Computed values

LDA on r2SCAN+rVV10 geometries run on Ge replacing Ga at the 180° (21-30) DW in wurtzite-phase GaN, an IDB* broken by a kink at every 2.5 cells, which steps forward by shifting these kinks along, carrying one defect of charge +1 on every 87 Å² of wall (remark: not checked against measurements; uncorrected for its images' field, which can attract the wall) finished: activation energy of the single wall step that crosses the defect, taken in the easier direction = 1.289 eV, activation energy for the domain wall to step through the defect (harder direction) = 1.290 eV, highest overall energy barrier for domain-wall motion past the defect in the easier direction = 1.290 eV, overall energy barrier for the domain wall to pass the defect, harder direction = 1.354 eV
r2SCAN ΔSCF run on baddeleyite (ZrO2), Cl–Mg complex (Cl_O–Mg_Zr), charge +3, on the O site with 3 Zr at 2.05 to 2.16 Å, atom: O with 1 Cl at 1.65 Å, 1 Mg at 2.18 Å and 2 Zr at 2.28 to 2.72 Å, 1.7 Å from the defect (remark: such values missed their lab check; less sure, as charge may have moved towards the hole) finished: ΔE_B(O 1s) relative to the same site in the perfect lattice = 3.06 eV, O 1s core-level binding energy shift relative to the average over O sites in the perfect crystal = 2.84 eV, core-hole screening component of the oxygen 1s XPS chemical shift vs. the same crystallographic site in the defect-free crystal = -0.25 eV
ωB97M-V//r2SCAN+rVV10 run on ZrF4 (β polymorph), (100) surface, ligand transfer F* + SiCl(CH3)3 → Cl* + SiF(CH3)3, which hands Cl to a top Zr atom (originally bonded to 6 F), surface area of 1.54 nm² per cell (remark: r2SCAN+rVV10 missed its lab check on barriers; a lower path may exist; a more strongly bound state lies off this path) finished: largest cumulative energy rise from any state to a later one on the reaction and desorption pathway = 1.02 eV
B2GP-PLYP-D3(BJ)//ωB97X-D3(BJ) run on reaction Sc(OAc)3(g) + e⁻ → Sc(OAc)2⁺(g) + OAc⁻(g) + e⁻ (remark: not checked against measurements) finished: 0 K thermochemical threshold energy = 8.27 eV